Calculated properties

HSE12s run on C6H2Br2N2O (space group P212121), at 3 GPa finished: electron effective mass m* = 2.72 m_e
HSE06 run on TaNa3F8 (space group No. 15), -1% (100) biaxial strain finished: theoretical band gap = 7.15 eV
HSE03 run on Ni10Pd4CoFe (space group No. 12), -1% [010] uniaxial strain finished: theoretical band gap = 0.00 eV
r2SCAN run on Zn2AgLa (space group No. 225) finished: atomic volume = 20.6 Å³ per atom
r2SCAN run on Li2Lu2Pd2SiGe (space group R3m) finished: cell length a = 4.501 Å, c = 22.04 Å, mass density = 8.726 g cm⁻³, average nearest-neighbor distance ⟨d_NN⟩ = 2.730 Å
HSE06 run on 3R-CuLaO2, under biaxial strain of +3% in the (11-20) plane, other dimensions fixed finished: average nearest-neighbor distance ⟨d_NN⟩ = 2.004 Å, distance from copper to the closest atom in its first coordination shell = 1.846 Å, maximum first-shell bond length around copper = 1.846 Å
LDA run on Ga4AgNi (space group No. 123) finished: N(E) within ~0.2 eV of E_F = 0.367 states/eV per atom
WC run on AuCsBr2 (space group No. 129) finished: directional harmonic mean hole mass ⟨1/m_h*⟩⁻¹ = 1.114 m_e